{"formula": "Cs2S3", "sg": "Cmc21", "xc": "MACE-MPA-0 (machine-learned potential)", "shear modulus (Hill average) [GPa]": 4.19, "Young's modulus (Hill average) [GPa]": 11.31, "Poisson's ratio (Hill average)": 0.350, "longitudinal speed of sound in a polycrystal [km/s]": 2.360, "transverse speed of sound in a polycrystal [km/s]": 1.133, "elastic Debye temperature [K]": 114.0}
{"formula": "SnVN2", "sg": "R-3m", "case": "lattice fixed to that of PbVN2", "xc": "DFT-PBEsol", "remark": "doubtful", "density of states within about 0.2 eV of the Fermi level [states/eV per atom]": 0.332}
{"formula": "YScSi2O7", "sg": "C2", "xc": "GW (G₀W₀@PBE)", "theoretical smallest direct gap [eV]": 7.628}
{"formula": "MoCo2Al", "sg": "P4/mmm", "xc": "EAM (force field)", "remark": "doubtful: it relaxed to a cell whose proportions differ from the given one's by over 8%", "lowest optical phonon at the zone centre (negative if imaginary) [cm⁻¹]": 169.0}
{"formula": "AgPd6AuSn4", "sg": "C2/m", "xc": "PET-OMAD-S (machine-learned potential)", "lowest optical phonon at the zone centre (negative if imaginary) [cm⁻¹]": 29.42}
{"formula": "InGa2AlAs4", "sg": "Pm", "xc": "DFT (LDA)", "electron effective mass [electron masses]": 0.02}
{"formula": "HgBiSeS2", "case": "sheet", "xc": "HSE06@PBE", "theoretical band gap [eV]": 1.4}
{"formula": "TiSi2O6", "sg": "C2", "xc": "DFT-PBE", "mean distance from the Ti site to its 4 nearest neighbours [Å]": 1.814}
{"formula": "ScGaP2O8", "sg": "P-4", "case": "(001) plane strained biaxially by -1%", "xc": "DFT-r2SCAN", "electron effective mass [electron masses]": 0.67}
{"formula": "WMoSi4", "sg": "Cmmm", "case": "(100) plane strained biaxially by -1.5%", "xc": "rSCAN", "density of states within about 0.2 eV of the Fermi level [states/eV per atom]": 0.065}
{"formula": "TiMo3S6Se2", "case": "sheet, +3% biaxial strain in its plane", "xc": "MS2", "remark": "doubtful", "electron affinity [eV]": 5.9}
{"formula": "fcc W", "xc": "DFT (LDA)", "density of states within about 0.2 eV of the Fermi level [states/eV per atom]": 1.250, "mean Fermi velocity [10⁵ m/s]": 5.079}